DFT results

Crystal, Symmetry, System, Theory, Remark, Work function [eV]
Nb2Co7, C2/m, "(001) surface, 5.8 Å film", HSE03, doubtful, 4.6